Compound & Symmetry & Case & Theory & Result \\
\hline
HfRhGe & No. 189 & -1% (0001) biaxial strain & PET-OMat-S (machine-learned potential) & energy relative to the unstrained cell 2.134 meV/atom; mean in-plane stress, positive in tension -2.145 GPa \\
Cd3ZnS4 & Cm & -2.4% uniaxial strain along [100] & Stillinger-Weber (force field) & energy relative to the unstrained cell 4.071 meV/atom; uniaxial stress, positive in tension -2.289 GPa \\
Cd2Hg2SeTe3 & No. 8 & +2.25% [100]/[010] shear strain & DFT-PBE & energy relative to the unstrained cell 0.592 meV/atom; shear stress 0.244 GPa \\
CdSiSe2 & P-6m2 & -3% uniaxial strain along [0001], other dimensions held & DFT (LDA) & energy relative to the unstrained cell 6.618 meV/atom; uniaxial stress, positive in tension -2.571 GPa \\
Ba2ZrTiO6 & No. 123 & -1.2% (001) biaxial strain & MACE-MPA-0 (machine-learned potential) & energy relative to the unstrained cell 4.169 meV/atom; mean in-plane stress, positive in tension -4.019 GPa \\
Bi2TiAlO6 & No. 38 & [010] axis strained uniaxially by +1% & SevenNet-0 (machine-learned potential) & energy relative to the unstrained cell 0.594 meV/atom; uniaxial stress, positive in tension 1.539 GPa \\
Cd6SSe2Te3 & No. 8 & -2.25% (001) biaxial strain & PET-OMAD-S (machine-learned potential) & energy relative to the unstrained cell 5.493 meV/atom; mean in-plane stress, positive in tension -1.298 GPa \\
In3Te2S & P-3m1 & +1.5% biaxial strain in the (0001) plane & MACE-MPA-0 (machine-learned potential) & energy relative to the unstrained cell 2.308 meV/atom; mean in-plane stress, positive in tension 0.869 GPa \\